DFT results

At the r2SCAN+rVV10 level, PtTaNbTe6 (space group Cm) shows a formation energy of -0.43 eV atom⁻¹. According to HSE06, the (11-20) surface of ZnInPS (space group #160) (16.0 Å thick layer) has a calculated band gap E<sub>g</sub> of 2.14 eV. According to MS-B86bl, ordered In<sub>0.5</sub>Ga<sub>0.5</sub>Sb (space group #156) has a volume per atom of 32.5 Å3/atom. At the HSE06 level, the (110) surface of CaIr2Sn2 (space group P4/nmm) (4.4 Å film) (remark: doubtful) shows an electron work function of 3.81 eV. At the AM05 level, CsCl-type NpAs (space group Pm-3m) shows a D(E) averaged from about 0.4 eV below to about 0.4 eV above E<sub>F</sub> of 2.546 states/eV per atom, a spin polarisation near the Fermi level of 88.05 % and a highest spin magnetic moment among all atomic sites of 3.724 μB. In experiments on NpAs (Fm-3m), the ordered moment is 2.5 μB (for Np, 4.2 K). At the rev-vdW-DF2 level, S substituting for Te in TaW3Se7Te (space group P3m1) (1 in 4) shows a D(E) averaged from about 0.4 eV below to about 0.4 eV above E<sub>F</sub> of 0.211 states/eV per atom. According to LDA+U, the (11-20) surface of BaMnPtO6 (space group P312) (5.1 Å film) (remark: doubtful: it includes the strain energy of another functional's geometry) has a surface energy of 1.12 J m-2. At the LDA level, a rhenium substitutional on manganese in Heusler Co<sub>2</sub>MnGa (space group #225) (25% Re doping) shows a D(E) averaged from about 0.4 eV below to about 0.4 eV above E<sub>F</sub> of 0.630 states/eV per atom, a spin polarisation near the Fermi level of 47.99 %, a total magnetic moment per cell of 15.99 μB and a highest spin magnetic moment among all atomic sites of 2.691 μB. At the N12 level, a gallium substitutional on zinc (site 3 of 3) in Sr<sub>5</sub>Zn<sub>6</sub> intermetallic (space group #12) (substituted fraction x = 1/18) (remark: doubtful: it includes the strain energy of another functional's geometry) shows a substitution energy of -0.45 eV. At the r2SCAN level, Au substituting for Zn in La2Pt3Zn2 (space group P21/m) (1 in 8) shows a D(E) averaged from about 0.4 eV below to about 0.4 eV above E<sub>F</sub> of 0.477 states/eV per atom. According to r2SCAN, an antimony substitutional on germanium in Sr<sub>2</sub>ZrGeO<sub>6</sub> (space group #225) (substituted fraction x = 1/4) has an a of 8.037 angstrom, an average distance from the dopant site to its 6 nearest neighbors of 2.029 angstrom and a relative change in mean atomic volume of 4.287 %. At the SOGGA level, Rh<sub>4</sub>Ag<sub>5</sub> intermetallic (space group #139) (remark: doubtful: it includes the strain energy of another functional's geometry) shows a formation energy of 0.31 eV atom⁻¹.